Relaxed structures from a DFT study of Mg on Au's site at the coherent twin boundary on (111) in Au (Fm-3m)

They can include metastable forms, forms that only their symmetry keeps from distorting, and reference structures, such as a clean host or a free molecule. Many lattices were held, and may come from another functional. Learned potentials proposed many of the starting structures, and made any amorphous part.

A periodic cell with the fault and a point defect at one site (167 Au and 1 Mg atoms), relaxed in r2SCAN:
168
Lattice="8.7537 -5.054 0 0 10.108 0 0 0 33.4169" pbc="T T T"
Au 5.833 -3.368 2.352
Au 1.457 -0.841 2.358
Au 4.375 -0.841 2.355
Au 7.295 -0.845 2.355
Au 0 1.682 2.358
Au 2.921 1.686 2.352
Au 5.838 1.686 2.355
Au 1.459 4.209 2.355
Au 4.379 4.213 2.355
Au 7.297 4.213 2.358
Au 0 6.735 2.352
Au 2.915 6.74 2.355
Au 2.915 -1.683 4.741
Au 5.833 -1.685 4.739
Au 4.378 0.846 4.739
Au 7.297 0.84 4.739
Au 0 3.366 4.741
Au 2.921 3.369 4.739
Au 5.839 3.371 4.741
Au 1.457 5.894 4.739
Au 4.376 5.899 4.739
Au 7.308 -4.219 4.763
Au 1.446 0.835 4.763
Au 0 8.438 4.763
Au 7.308 -2.551 7.132
Au 4.377 -2.527 7.132
Mg 0 0 7.132
Au 2.891 0.001 7.132
Au 5.836 0 7.132
Au 1.446 2.503 7.132
Au 4.377 2.527 7.132
Au 7.309 2.55 7.132
Au 0 5.054 7.132
Au 2.918 5.054 7.132
Au 5.863 5.055 7.132
Au 1.445 7.604 7.132
Au 7.308 -4.219 9.5
Au 2.915 -1.683 9.523
Au 5.833 -1.685 9.525
Au 1.446 0.835 9.5
Au 4.378 0.846 9.525
Au 7.297 0.84 9.525
Au 0 3.366 9.523
Au 2.921 3.369 9.525
Au 5.839 3.371 9.523
Au 1.457 5.894 9.525
Au 4.376 5.899 9.525
Au 0 8.438 9.5
Au 5.833 -3.368 11.912
Au 1.457 -0.841 11.905
Au 4.375 -0.841 11.908
Au 7.295 -0.845 11.908
Au 0 1.682 11.905
Au 2.921 1.686 11.912
Au 5.838 1.686 11.908
Au 1.459 4.209 11.908
Au 4.379 4.213 11.908
Au 7.297 4.213 11.905
Au 0 6.735 11.912
Au 2.915 6.74 11.908
Au 4.375 -2.526 14.296
Au 7.294 -2.527 14.292
Au 0 0 14.291
Au 2.918 0 14.292
Au 5.836 0 14.294
Au 1.459 2.527 14.292
Au 4.379 2.528 14.296
Au 7.295 2.527 14.292
Au 0 5.051 14.296
Au 2.918 5.054 14.294
Au 5.836 5.054 14.292
Au 1.458 7.581 14.292
Au 7.295 -4.212 16.677
Au 2.917 -1.684 16.678
Au 5.836 -1.685 16.677
Au 1.458 0.842 16.677
Au 4.376 0.842 16.677
Au 7.295 0.843 16.677
Au 0 3.368 16.678
Au 2.918 3.369 16.677
Au 5.837 3.37 16.678
Au 1.459 5.897 16.677
Au 4.377 5.896 16.677
Au 0 8.424 16.677
Au 5.836 -3.369 19.062
Au 1.459 -0.842 19.062
Au 4.377 -0.842 19.061
Au 7.295 -0.842 19.061
Au 0 1.684 19.062
Au 2.918 1.685 19.062
Au 5.836 1.685 19.061
Au 1.459 4.212 19.061
Au 4.377 4.212 19.061
Au 7.295 4.212 19.062
Au 0 6.738 19.062
Au 2.918 6.739 19.061
Au 4.377 -2.527 21.446
Au 7.295 -2.527 21.445
Au 0 0 21.446
Au 2.918 0 21.445
Au 5.836 0 21.445
Au 1.459 2.527 21.445
Au 4.377 2.527 21.446
Au 7.294 2.527 21.445
Au 0 5.054 21.446
Au 2.918 5.054 21.445
Au 5.836 5.054 21.445
Au 1.459 7.581 21.445
Au 7.294 -4.211 23.84
Au 2.917 -1.684 23.84
Au 5.837 -1.685 23.84
Au 1.459 0.843 23.84
Au 4.377 0.842 23.84
Au 7.294 0.843 23.84
Au 0 3.369 23.84
Au 2.917 3.369 23.84
Au 5.836 3.37 23.84
Au 1.459 5.897 23.84
Au 4.377 5.896 23.84
Au 0 8.423 23.84
Au 4.377 -2.527 26.235
Au 7.295 -2.527 26.236
Au 0 0 26.234
Au 2.918 0 26.236
Au 5.836 0 26.236
Au 1.459 2.527 26.236
Au 4.377 2.527 26.235
Au 7.294 2.527 26.236
Au 0 5.054 26.235
Au 2.918 5.054 26.236
Au 5.836 5.054 26.236
Au 1.459 7.581 26.236
Au 5.836 -3.369 28.619
Au 1.459 -0.842 28.619
Au 4.377 -0.842 28.619
Au 7.295 -0.842 28.619
Au 0 1.684 28.619
Au 2.918 1.685 28.619
Au 5.836 1.685 28.619
Au 1.459 4.212 28.619
Au 4.377 4.212 28.619
Au 7.295 4.212 28.619
Au 0 6.738 28.619
Au 2.918 6.739 28.619
Au 7.295 -4.212 31.004
Au 2.917 -1.684 31.003
Au 5.836 -1.685 31.004
Au 1.458 0.842 31.004
Au 4.376 0.842 31.004
Au 7.295 0.843 31.004
Au 0 3.368 31.003
Au 2.918 3.369 31.004
Au 5.837 3.37 31.003
Au 1.459 5.897 31.004
Au 4.377 5.896 31.004
Au 0 8.424 31.004
Au 4.375 -2.526 33.384
Au 7.294 -2.527 33.388
Au 0 0 33.389
Au 2.918 0 33.388
Au 5.836 0 33.387
Au 1.459 2.527 33.388
Au 4.379 2.528 33.384
Au 7.295 2.527 33.388
Au 0 5.051 33.384
Au 2.918 5.054 33.387
Au 5.836 5.054 33.388
Au 1.458 7.581 33.388

A periodic cell with the fault and a point defect at one site (167 Au and 1 Mg atoms), relaxed in r2SCAN:
168
Lattice="8.7537 -5.054 0 0 10.108 0 0 0 33.4169" pbc="T T T"
Au 5.836 -3.367 2.357
Au 1.459 -0.827 2.378
Au 4.375 -0.841 2.355
Au 7.293 -0.844 2.357
Au 0.013 1.677 2.378
Au 2.905 1.677 2.378
Au 5.835 1.687 2.357
Au 1.459 4.209 2.355
Au 4.379 4.21 2.357
Au 7.297 4.213 2.355
Au 0.002 6.738 2.357
Au 2.915 6.738 2.357
Au 7.323 -4.211 4.737
Au 2.904 -1.66 4.737
Au 5.836 -1.685 4.737
Mg 1.459 0.842 4.746
Au 4.349 0.842 4.737
Au 7.295 0.842 4.736
Au 0.014 3.345 4.737
Au 2.904 3.345 4.737
Au 5.836 3.369 4.737
Au 1.459 5.897 4.737
Au 4.377 5.896 4.736
Au 0.014 8.448 4.737
Au 4.378 -2.526 7.127
Au 7.297 -2.528 7.134
Au 0.009 0.005 7.109
Au 2.908 0.005 7.109
Au 5.836 -0.001 7.127
Au 1.459 2.516 7.109
Au 4.374 2.525 7.134
Au 7.293 2.528 7.127
Au 0.001 5.055 7.127
Au 2.917 5.055 7.127
Au 5.836 5.053 7.127
Au 1.459 7.584 7.134
Au 7.294 -4.212 9.527
Au 2.919 -1.685 9.527
Au 5.834 -1.684 9.524
Au 1.459 0.842 9.521
Au 4.377 0.842 9.527
Au 7.295 0.842 9.524
Au 0 3.37 9.527
Au 2.918 3.37 9.527
Au 5.837 3.37 9.524
Au 1.459 5.895 9.524
Au 4.377 5.896 9.524
Au -0.001 8.423 9.527
Au 5.835 -3.368 11.91
Au 1.459 -0.842 11.908
Au 4.376 -0.842 11.909
Au 7.293 -0.842 11.91
Au 0 1.685 11.908
Au 2.918 1.685 11.908
Au 5.837 1.686 11.91
Au 1.459 4.211 11.909
Au 4.379 4.212 11.91
Au 7.295 4.212 11.909
Au 0.001 6.737 11.91
Au 2.917 6.737 11.91
Au 4.376 -2.526 14.294
Au 7.295 -2.527 14.293
Au 0 0 14.293
Au 2.917 0 14.293
Au 5.835 0 14.294
Au 1.459 2.527 14.293
Au 4.377 2.527 14.293
Au 7.295 2.528 14.294
Au 0 5.053 14.294
Au 2.918 5.053 14.294
Au 5.837 5.054 14.294
Au 1.459 7.581 14.293
Au 7.295 -4.212 16.678
Au 2.918 -1.685 16.678
Au 5.836 -1.685 16.677
Au 1.459 0.842 16.677
Au 4.377 0.842 16.678
Au 7.295 0.842 16.677
Au 0 3.369 16.678
Au 2.918 3.369 16.678
Au 5.836 3.369 16.677
Au 1.459 5.897 16.677
Au 4.377 5.896 16.677
Au 0 8.423 16.678
Au 5.836 -3.369 19.061
Au 1.459 -0.842 19.062
Au 4.377 -0.842 19.061
Au 7.295 -0.842 19.061
Au 0.001 1.684 19.062
Au 2.917 1.684 19.062
Au 5.836 1.685 19.061
Au 1.459 4.212 19.061
Au 4.377 4.212 19.061
Au 7.295 4.212 19.061
Au 0 6.739 19.061
Au 2.918 6.739 19.061
Au 4.377 -2.527 21.445
Au 7.295 -2.527 21.445
Au 0 0 21.445
Au 2.918 0 21.445
Au 5.836 0 21.445
Au 1.459 2.528 21.445
Au 4.377 2.527 21.445
Au 7.295 2.527 21.445
Au 0 5.054 21.445
Au 2.918 5.054 21.445
Au 5.836 5.054 21.445
Au 1.459 7.581 21.445
Au 7.295 -4.212 23.841
Au 2.918 -1.685 23.841
Au 5.836 -1.685 23.84
Au 1.459 0.842 23.839
Au 4.377 0.842 23.841
Au 7.295 0.842 23.841
Au 0 3.37 23.841
Au 2.918 3.37 23.841
Au 5.836 3.369 23.84
Au 1.459 5.897 23.84
Au 4.377 5.896 23.841
Au 0 8.423 23.841
Au 4.377 -2.527 26.236
Au 7.295 -2.527 26.235
Au 0.001 0 26.235
Au 2.917 0 26.235
Au 5.836 0 26.236
Au 1.459 2.526 26.235
Au 4.377 2.527 26.235
Au 7.295 2.527 26.236
Au 0 5.054 26.236
Au 2.918 5.054 26.236
Au 5.836 5.054 26.236
Au 1.459 7.581 26.235
Au 5.836 -3.369 28.619
Au 1.459 -0.842 28.62
Au 4.376 -0.842 28.618
Au 7.295 -0.843 28.619
Au 0 1.685 28.62
Au 2.918 1.685 28.62
Au 5.835 1.685 28.619
Au 1.459 4.21 28.618
Au 4.377 4.211 28.619
Au 7.296 4.212 28.618
Au 0 6.739 28.619
Au 2.918 6.739 28.619
Au 7.295 -4.211 31.004
Au 2.918 -1.685 31.004
Au 5.833 -1.683 31.001
Au 1.459 0.842 31.005
Au 4.377 0.843 31.004
Au 7.295 0.842 31.003
Au 0 3.369 31.004
Au 2.918 3.369 31.004
Au 5.839 3.371 31.001
Au 1.459 5.893 31.001
Au 4.377 5.896 31.003
Au 0 8.423 31.004
Au 4.375 -2.526 33.389
Au 7.291 -2.525 33.385
Au 0.002 0.001 33.39
Au 2.916 0.001 33.39
Au 5.834 0.002 33.389
Au 1.459 2.524 33.39
Au 4.38 2.529 33.385
Au 7.297 2.528 33.389
Au -0.001 5.052 33.389
Au 2.919 5.052 33.389
Au 5.838 5.056 33.389
Au 1.459 7.577 33.385

A periodic cell with the fault and a point defect at one site (167 Au and 1 Mg atoms), relaxed in r2SCAN:
168
Lattice="8.7537 -5.054 0 0 10.108 0 0 0 33.4169" pbc="T T T"
Au 5.836 -3.369 2.353
Au 1.473 -0.818 2.354
Au 4.363 -0.818 2.354
Au 7.295 -0.842 2.353
Au 0.028 1.685 2.354
Mg 2.918 1.685 2.354
Au 5.808 1.685 2.354
Au 1.473 4.187 2.354
Au 4.363 4.187 2.354
Au 7.295 4.212 2.353
Au 0 6.739 2.353
Au 2.918 6.739 2.353
Au 2.918 -1.683 4.736
Au 5.838 -1.683 4.733
Au 1.471 0.849 4.714
Au 4.365 0.849 4.714
Au 7.294 0.84 4.733
Au 0.002 3.368 4.736
Au 2.918 3.355 4.714
Au 5.834 3.368 4.736
Au 8.752 3.371 4.733
Au 1.461 5.897 4.733
Au 4.375 5.897 4.733
Au 7.295 5.894 4.733
Au 4.378 -2.524 7.13
Au 7.297 -2.529 7.13
Au 2.918 0.003 7.128
Au 5.84 -0.003 7.134
Au 1.462 2.525 7.128
Au 4.374 2.525 7.128
Au 7.293 2.525 7.13
Au 0.003 5.054 7.13
Au 2.918 5.059 7.134
Au 5.833 5.054 7.13
Au 8.749 5.051 7.134
Au 1.458 7.584 7.13
Au 7.294 -4.211 9.527
Au 2.918 -1.685 9.525
Au 5.836 -1.686 9.527
Au 1.459 0.842 9.525
Au 4.377 0.842 9.525
Au 7.296 0.843 9.527
Au 0 3.369 9.525
Au 2.918 3.37 9.525
Au 5.836 3.369 9.525
Au 1.458 5.897 9.527
Au 4.378 5.897 9.527
Au 0 8.422 9.527
Au 5.836 -3.369 11.912
Au 1.459 -0.842 11.909
Au 4.377 -0.842 11.909
Au 7.295 -0.842 11.909
Au 0 1.685 11.909
Au 2.918 1.685 11.909
Au 5.836 1.685 11.909
Au 1.459 4.211 11.909
Au 4.377 4.211 11.909
Au 7.295 4.212 11.909
Au 0 6.739 11.912
Au 2.918 6.739 11.909
Au 4.377 -2.527 14.294
Au 7.295 -2.527 14.294
Au 0 0 14.294
Au 2.918 0 14.294
Au 5.836 0 14.294
Au 1.459 2.527 14.294
Au 4.377 2.527 14.294
Au 7.294 2.527 14.294
Au 0 5.054 14.294
Au 2.918 5.054 14.294
Au 5.836 5.054 14.294
Au 1.459 7.581 14.294
Au 7.295 -4.211 16.677
Au 2.918 -1.685 16.678
Au 5.836 -1.685 16.677
Au 1.459 0.842 16.678
Au 4.377 0.842 16.678
Au 7.295 0.843 16.677
Au 0 3.369 16.678
Au 2.918 3.369 16.678
Au 5.836 3.369 16.678
Au 1.459 5.896 16.677
Au 4.377 5.896 16.677
Au 0 8.423 16.677
Au 5.836 -3.369 19.062
Au 1.459 -0.842 19.062
Au 4.377 -0.842 19.062
Au 7.295 -0.842 19.062
Au 0 1.685 19.062
Au 2.918 1.685 19.062
Au 5.836 1.685 19.062
Au 1.459 4.212 19.062
Au 4.377 4.212 19.062
Au 7.295 4.212 19.062
Au 0 6.739 19.062
Au 2.918 6.739 19.062
Au 4.377 -2.527 21.445
Au 7.295 -2.527 21.445
Au 0 0 21.446
Au 2.918 0 21.445
Au 5.836 0 21.446
Au 1.459 2.527 21.445
Au 4.377 2.527 21.445
Au 7.295 2.527 21.445
Au 0 5.054 21.445
Au 2.918 5.054 21.446
Au 5.836 5.054 21.445
Au 1.459 7.581 21.445
Au 7.295 -4.212 23.841
Au 2.918 -1.685 23.84
Au 5.836 -1.685 23.841
Au 1.46 0.843 23.84
Au 4.376 0.843 23.84
Au 7.295 0.842 23.841
Au 0 3.369 23.84
Au 2.918 3.369 23.84
Au 5.836 3.369 23.84
Au 1.459 5.896 23.841
Au 4.377 5.896 23.841
Au 0 8.423 23.841
Au 4.377 -2.527 26.236
Au 7.295 -2.527 26.236
Au 0.001 0.001 26.235
Au 2.918 0 26.236
Au 5.835 0.001 26.235
Au 1.459 2.527 26.236
Au 4.377 2.527 26.236
Au 7.294 2.527 26.236
Au 0 5.054 26.236
Au 2.918 5.053 26.235
Au 5.836 5.054 26.236
Au 1.459 7.581 26.236
Au 5.836 -3.369 28.619
Au 1.459 -0.843 28.62
Au 4.377 -0.843 28.62
Au 7.292 -0.841 28.617
Au 0 1.685 28.62
Au 2.918 1.685 28.621
Au 5.836 1.685 28.62
Au 1.459 4.212 28.62
Au 4.377 4.212 28.62
Au 7.298 4.213 28.617
Au 0 6.739 28.619
Au 2.918 6.735 28.617
Au 7.296 -4.21 31.005
Au 5.834 -1.684 31.005
Au 8.75 -1.683 31
Au 1.461 0.844 31.006
Au 4.375 0.844 31.006
Au 7.293 0.844 31.005
Au 2.918 3.367 31.006
Au 5.839 3.371 31
Au 1.458 5.894 31.005
Au 4.378 5.894 31.005
Au 0.002 8.424 31.005
Au 2.918 8.419 31
Au 7.295 -2.525 33.39
Au 0.002 0.001 33.387
Au 2.918 0.015 33.409
Au 5.834 0.001 33.387
Au 8.752 -0.002 33.39
Au 1.472 2.52 33.409
Au 4.364 2.52 33.409
Au 7.294 2.529 33.39
Au 2.918 5.052 33.387
Au 5.838 5.052 33.39
Au 1.461 7.58 33.39
Au 4.375 7.58 33.39

A periodic cell with the fault and a point defect at one site (167 Au and 1 Mg atoms), relaxed in r2SCAN:
168
Lattice="8.7537 -5.054 0 0 10.108 0 0 0 33.4169" pbc="T T T"
Au 1.446 -0.835 2.331
Au 4.376 -0.845 2.35
Au 7.297 -0.842 2.35
Au 0 1.67 2.331
Au 5.834 1.686 2.35
Au 1.457 4.212 2.35
Au 4.377 4.209 2.35
Au 7.307 4.219 2.331
Au 2.92 6.74 2.35
Au 5.838 -3.37 2.353
Au 2.916 1.684 2.353
Au 0 6.741 2.353
Au 7.297 -4.213 4.734
Au 2.921 -1.687 4.739
Au 5.838 -1.685 4.735
Au 1.457 0.841 4.734
Au 4.375 0.841 4.735
Au 7.294 0.845 4.735
Au 0 3.373 4.739
Au 2.916 3.369 4.735
Au 5.832 3.367 4.739
Au 1.46 5.899 4.735
Au 4.379 5.895 4.735
Au 0 8.426 4.734
Au 4.38 -2.529 7.134
Au 7.295 -2.527 7.13
Au 0 0 7.13
Au 2.918 -0.001 7.13
Au 5.836 0 7.132
Au 1.458 2.527 7.13
Au 4.374 2.525 7.134
Au 7.294 2.527 7.13
Au 0 5.058 7.134
Au 2.918 5.054 7.132
Au 5.836 5.053 7.13
Au 1.46 7.581 7.13
Au 7.295 -4.212 9.526
Au 2.918 -1.685 9.525
Au 5.837 -1.685 9.527
Au 1.458 0.842 9.526
Au 4.376 0.842 9.527
Au 7.295 0.843 9.527
Au 0 3.37 9.525
Au 2.917 3.369 9.527
Au 5.835 3.369 9.525
Au 1.459 5.897 9.527
Au 4.378 5.896 9.527
Au 0 8.424 9.526
Au 5.836 -3.369 11.91
Au 1.459 -0.842 11.91
Au 4.377 -0.842 11.91
Au 7.295 -0.842 11.91
Au 0 1.685 11.91
Au 2.918 1.685 11.91
Au 5.836 1.685 11.91
Au 1.459 4.212 11.91
Au 4.377 4.212 11.91
Au 7.295 4.212 11.91
Au 0 6.739 11.91
Au 2.918 6.739 11.91
Au 4.377 -2.527 14.295
Au 7.295 -2.527 14.294
Au 0 0 14.295
Au 2.918 0 14.294
Au 5.836 0 14.294
Au 1.459 2.527 14.294
Au 4.377 2.527 14.295
Au 7.295 2.527 14.294
Au 0 5.054 14.295
Au 2.918 5.054 14.294
Au 5.836 5.054 14.294
Au 1.459 7.581 14.294
Au 7.295 -4.212 16.678
Au 2.918 -1.684 16.678
Au 5.836 -1.684 16.678
Au 1.459 0.842 16.678
Au 4.377 0.842 16.678
Au 7.294 0.843 16.678
Au 0 3.369 16.678
Au 2.918 3.37 16.678
Au 5.836 3.369 16.678
Au 1.459 5.897 16.678
Au 4.377 5.896 16.678
Au 0 8.423 16.678
Au 5.835 -3.369 19.062
Au 1.459 -0.842 19.062
Au 4.377 -0.842 19.062
Au 7.295 -0.842 19.062
Au 0 1.684 19.062
Au 2.919 1.685 19.062
Au 5.836 1.685 19.062
Au 1.459 4.211 19.062
Au 4.377 4.212 19.062
Au 7.295 4.212 19.062
Au 0 6.738 19.062
Au 2.918 6.739 19.062
Au 4.377 -2.527 21.446
Au 7.295 -2.527 21.445
Au 0 0 21.446
Au 2.918 0 21.445
Au 5.836 0 21.447
Au 1.459 2.527 21.445
Au 4.377 2.527 21.446
Au 7.295 2.527 21.445
Au 0 5.054 21.446
Au 2.918 5.054 21.447
Au 5.836 5.054 21.445
Au 1.459 7.581 21.445
Au 7.295 -4.212 23.842
Au 2.917 -1.684 23.84
Au 5.836 -1.685 23.841
Au 1.459 0.842 23.842
Au 4.376 0.843 23.841
Au 7.295 0.843 23.841
Au 0 3.368 23.84
Au 2.918 3.369 23.841
Au 5.837 3.37 23.84
Au 1.459 5.897 23.841
Au 4.377 5.897 23.841
Au 0 8.424 23.842
Au 4.374 -2.525 26.233
Au 7.294 -2.527 26.237
Au 0 0 26.237
Au 2.918 0 26.237
Au 5.836 0 26.235
Au 1.459 2.527 26.237
Au 4.38 2.529 26.233
Au 7.295 2.527 26.237
Au 0 5.051 26.233
Au 2.918 5.054 26.235
Au 5.836 5.054 26.237
Au 1.459 7.581 26.237
Au 5.832 -3.367 28.616
Au 1.457 -0.841 28.622
Au 4.375 -0.841 28.621
Au 7.294 -0.845 28.621
Au 0 1.682 28.622
Au 2.921 1.687 28.616
Au 5.838 1.685 28.621
Au 1.46 4.209 28.621
Au 4.378 4.213 28.621
Au 7.297 4.213 28.622
Au 0 6.735 28.616
Au 2.916 6.739 28.621
Au 7.307 -4.219 31.025
Au 2.916 -1.684 31.003
Au 5.834 -1.686 31.006
Au 1.446 0.835 31.025
Au 4.376 0.845 31.006
Au 7.297 0.842 31.006
Au 0 3.367 31.003
Au 2.92 3.368 31.006
Au 5.838 3.37 31.003
Au 1.457 5.896 31.006
Au 4.377 5.899 31.006
Au 0 8.438 31.025
Au 7.309 -2.551 33.386
Au 4.377 -2.527 33.386
Mg 0 0 33.387
Au 2.89 0 33.386
Au 5.836 0 33.386
Au 1.445 2.503 33.386
Au 4.377 2.527 33.386
Au 7.309 2.551 33.386
Au 0 5.054 33.386
Au 2.918 5.054 33.386
Au 5.864 5.054 33.386
Au 1.445 7.605 33.386
